Computed values

- CN<sub>2</sub>NbTi<sub>2</sub>(010) (Imm2), 4.3 Å thick layer: MACE-MPA-0 (machine-learned potential) surface energy σ 1.76 J m⁻²